Calculated properties

Formula	Functional	Remark	Result
gas-phase oxidative addition of CH4 to Ru(CH2CHCHCH2)(CO)2 to form RuH(CH2CHCHCH2)(CH3)(CO)2	PBE0-D3(BJ)//ωB97X-D3(BJ)	the same calculation in ωB97M-V missed its lab check on activation energies	298 K enthalpy of the transition structure for elementary step 2 of 2 on the singlet PES relative to infinitely separated reactants 57.9 kJ mol⁻¹
metathesis reaction TaCl5 + Ga(CH3)3 → Ta(CH3)Cl4 + Ga(CH3)2Cl in the gas phase	PW6B95-D3(BJ)//ωB97X-D3(BJ)	not checked against measurements	298 K enthalpy of the transition structure for elementary step 1 of 2 on the singlet PES relative to infinitely separated reactants -21.4 kJ mol⁻¹
gas-phase ligand exchange W((CH3)3CN)2(N(CH3)2)2 + AlH3 → WH((CH3)3CN)2(N(CH3)2) + AlH2(N(CH3)2)	ωB97M-V//ωB97X-D3(BJ) (ωB97X-V for some structures)	not checked against measurements	298 K enthalpy of the transition structure for elementary step 2 of 2 on the singlet PES relative to infinitely separated reactants -100.0 kJ mol⁻¹
metathesis reaction BBr3 + AlI3 → BBr2I + AlBrI2 in the gas phase	ωB97M-V//ωB97X-D3(BJ)	not checked against measurements	298 K enthalpy of the transition structure for elementary step 1 of 2 on the singlet PES relative to infinitely separated reactants -18.9 kJ mol⁻¹